Compound	Space group	System	Method	Remark	Result
hexagonal VN	P-6m2	vacancy-assisted Si migration, substitutional on the N site, paired with V_N	RPBE on r²SCAN geometries	the same calculation in r2SCAN missed its lab check; a structure wasn't relaxed in its final electronic state; an upper bound	activation energy of diffusion at a fixed vacancy concentration 2.88 eV
GaN(0001), with NH2 on three in four of the top Ga atoms and NH3 on the rest	-	etch step *Ga + *NH2 + HCl(g) + H2O(g) → *Ga-Cl + H2O(g) + NH3(g) (HCl turning NH2 into NH3, with H2O as the proton's relay), 1.05 nm² cell	r²SCAN+rVV10	the polar slab has an unscreened field	length of the new Ga-Cl bond in the product 2.31 Å
zinc-blende AlSb	-	substitutional W on the Al site, charge state +1, 2 unpaired electrons, free-carrier scattering neglected, defect concentration 1 × 10²⁰ cm⁻³	PBEsol (partly with r²SCAN force constants) + T-matrix and Boltzmann transport	the same calculation in r2SCAN missed its lab check on dopants that give free carriers; the defect's scattering is probably a little low; leaves out scattering by the defect's spin or reorientation	mean phonon-defect scattering rate (0.5 THz) 0.23 ns⁻¹; mean phonon-defect scattering rate (1 THz) 8.2 ns⁻¹; mean phonon-defect scattering rate (1.5 THz) 87 ns⁻¹; mean phonon-defect scattering rate (2 THz) 53 ns⁻¹; mean phonon-defect scattering rate (3 THz) 21 ns⁻¹
monoclinic HfO2	P21/c	Si on Hf's site next to interstitial Li, charge 0, spin 1/2, about C1 symmetry, nucleus: Li with 5 O at 1.90 to 2.21 Å, 1 Si at 2.36 Å and 4 Hf at 2.63 to 2.80 Å, part of the defect, 2.36 Å from the atom with the most spin	r²SCAN on HSE06 geometries	this charge is never the stable one	isotropic ⁷Li hyperfine coupling a 29.1 MHz; axial ⁷Li hyperfine coupling b (A∥ = a + 2b) 5.52 MHz; quadrupole coupling eQVzz/h of ⁷Li -0.11 MHz; net spin on the atom (in its Voronoi cell) 0.117 electrons